| crystal | symmetry | system | method | remark | result | lab value |
|---|---|---|---|---|---|---|
| trigonal ScCrTeO6 | P321, trigonal | neutral O vacancy (V_{O}) | r²SCAN | - | ΔM_tot per vacancy 0.00 Bohr magnetons | - |
| monoclinic Y4Mg3Co2 | P2/m, monoclinic | (20-1) facet | r2SCAN+rVV10 | - | E_vac − EF 3.0 eV | - |
| monoclinic La24In7O45(BO3) | Cm, monoclinic | spin-restricted | r2SCANh | - | cell volume per atom 16 Å³ per atom | - |
| tetragonal UB4 (uranium tetraboride) | P4/mbm, tetragonal | - | r2SCAN+rVV10 | - | D_calc 9.31 g/cm^3; energy above the convex hull of competing phases -112 meV atom⁻¹; cohesive energy (E_coh) 6.80 eV/atom; total DOS at the Fermi energy 0.13 per eV per atom | density 9.38 g/cm³ (ThB4 type, theoretical (X-ray) density), cohesive energy 6.36 eV per atom (tetragonal, atomization energy from thermochemical data at 298 K) |
| BaGa2Se4 | Cccm | (010) surface | r2SCAN+rVV10 | - | surface energy σ 0.5 J/m^2 | - |
| orthorhombic KSr2TaO5 | Immm, orthorhombic | - | HSE | - | calculated band-gap energy 4.9 eV | - |
| tetragonal TiGa2 | I41/amd, tetragonal | - | DFT-LDA | - | incompressibility 127 GPa | - |
| tetragonal LiZrPd6 | P4/mmm, tetragonal | - | r²SCAN | - | D_calc 10.01 g/cm^3; energy above the convex hull of competing phases 7 meV atom⁻¹; cohesive energy (E_coh) 4.55 eV/atom; total DOS at the Fermi energy 0.75 per eV per atom | - |
| 8H-ZnS | P63mc | - | r2SCAN+rVV10 | - | calculated band-gap energy 2.7 eV | band gap 3.83 eV (8H) |
| orthorhombic Cs2CuNbS4 | Fddd, orthorhombic | - | r²SCAN | - | cell volume per atom 31 Å³ per atom | - |
| orthorhombic Pb2Nb2O7 | Cmc21, orthorhombic | (010) facet | HSE06, as a correction to r2SCAN | - | electron affinity χ calculated with HSE06 3.43 eV; HSE06 ionization potential of the most stable surface 7.25 eV | - |
| orthorhombic ZrCuSn | Pnma, orthorhombic | (010) facet | r²SCAN | on (010), next to Cu and Zr | E_ads(dissociated H2, adjacent fragments, r2SCAN) -2.34 eV | - |